r²SCAN predicts that V_In–Mg_In in bixbyite indium(III) oxide (6-fold O-coordinated In site (mean distance 2.18 Å) and 6-fold O-coordinated In site (mean distance 2.19 Å), total magnetic moment 4 μB for q = +2 and 3 μB for q = +1) (remark: the same atoms are lower as another defect; one charge would lose its carrier to a band; the host also self-traps holes; such barriers missed their lab check, and real ones can be far lower) has a classical h⁺ capture barrier (CCD curve crossing, q_initial = +1) of 0.21 eV. PBEsol predicts that the band of the C-H stretch of CH3 bonded to N (the higher in wavenumber of 2 such; 2 modes per cell) at the reacting site before the step NMe2* → MeN=CH2* + H* (earlier: NMe2 is adsorbed alone) on uncovered (110) face of molybdenum (1.1 nm² surface cell) (remark: not checked against measurements) has an IR band intensity per simulation cell (electric field along the surface normal) of 48 km/mol. rev-vdW-DF2 gives a bilayer of H-MoSTe (S-Mo-Te from the bottom) on H-MoSTe (Te-Mo-S from the bottom) in AbA BcB stacking (sites lettered from the bottom, anions in capitals) (remark: not checked against measurements; sensitive to the choice of valence shells) a perpendicular distance between facing atomic planes of neighbouring layers of 2.913 Å. ωB97X-D3(BJ) predicts that the transition state for the gas-phase ligand-exchange reaction WCl6 + GeH4 → WHCl5 + GeH3Cl (reaction path with 2S+1 = 1) has a breaking W–Cl bond length of 2.51 Å, a Mayer bond order of the breaking W–Cl bond of 0.76, a breaking Ge–H bond length of 1.68 Å, a Mayer bond order of the breaking Ge–H bond of 0.38, a forming W–H bond length of 1.76 Å and a W–H Mayer bond order (forming bond) of 0.47. PBEsol predicts that a supported cluster of 6 manganese atoms on bare β-Mo2N(001) (without surface reaction) (remark: the same calculation in r2SCAN+rVV10 missed its lab check; rests on an intact structure that is metastable against reacting with the surface) has a ΔE(upright or heaped − flat-lying) of 0.49 eV. LC-ωPBE-D3(BJ)/SMD//B3LYP-D4 with no outer waters gives the aqueous conversion of [Mn(C3H4N2)2(H2O)4]²⁺ (octahedral, sextet, ligand bound by 2 ring N, protonated at ring N ×2) to [Mn(C3H4N2)2(H2O)5]²⁺ (pentagonal bipyramidal, sextet, ligand bound by 2 ring N, protonated at ring N ×2) (balanced by liquid water; ligand, in any protonation state: imidazole) (remark: not checked against measurements) a ΔG⦵ at 25 °C of 26.4 kJ/mol. DD-PBE0 on HSE06 geometries predicts that Ga_Al–C_Al in corundum (aluminum oxide) (charge +3, spin 1, about C1 symmetry, nucleus: O with 4 Al at 1.87 to 2.07 Å, 2.44 Å from the atom with the most spin) has a Fermi contact hyperfine coupling a_iso of ¹⁷O of -12.1 MHz, a ¹⁷O anisotropic HFCC A_aniso (A∥ = A_iso + 2A_aniso) of -12.2 MHz and a ∫(ρ↑ − ρ↓) dV over the atom's Voronoi cell of 0.137 electrons. harmonic transition-state theory on r2SCAN+rVV10//rev-vdW-DF2 predicts that the reaction MoO2Cl2* → MoO2Cl* + Cl* on Si-terminated Mo3Si(110) precovered with 11.8 O per nm² (1.35 nm² cell) (remark: the same calculation in rev-vdW-DF2 missed its lab check on clean surfaces' barriers; the surface itself rearranges; the layer rearranges into a higher form than its reference, and a lower one may exist; it may split as it lands; the layer has a lower arrangement that the search missed) has a log10 of the rate constant of the forward reaction in s⁻¹ at 200 °C of 8.1, a log10 of the rate constant of the forward reaction in s⁻¹ at 300 °C of 8.8 and a log10 of the rate constant of the forward reaction in s⁻¹ at 400 °C of 9.3.